1. Ni$_{2}$Ge (P6$_{3}$/mmc), Ni-site Al (14-fold site), 8.33% Al substitution: SCAN density of states within about 0.4 eV of the Fermi level 0.451 states/eV per atom
2. Sn$_{5}$SiGe$_{4}$ (Cm): mBEEF density of states within about 0.4 eV of the Fermi level 0.069 states/eV per atom
3. NbNiSi (Imma), neutral Nb monovacancy, 36-site supercell: DFT-LDA density of states within about 0.4 eV of the Fermi level 0.672 states/eV per atom
4. Y$_{2}$ZrIr$_{3}$ (P6$_{3}$/mmc): r2SCAN+SOC density of states within about 0.4 eV of the Fermi level 0.583 states/eV per atom
5. D024 TiPd$_{3}$, Pd-site In (site 2 of 2), 1-in-36 replacement: HSE density of states within about 0.4 eV of the Fermi level 0.363 states/eV per atom
6. UCoAs$_{2}$ (P4/nmm), U-site La, 1-in-8 replacement: BEEF-vdW density of states within about 0.4 eV of the Fermi level 1.272 states/eV per atom, spin polarisation near the Fermi level 51.99 %, net spin moment of the cell 16.37 μB, largest spin moment on one atom 1.652 μB
7. Sc$_{4}$SbTe$_{3}$ (C2/m), Te-site Se (site 1 of 2), 1-in-18 replacement: GGA-PBEsol density of states within about 0.4 eV of the Fermi level 0.661 states/eV per atom
8. Pd$_{7}$SnSb$_{2}$ (I4/mmm): SOGGA density of states within about 0.4 eV of the Fermi level 0.365 states/eV per atom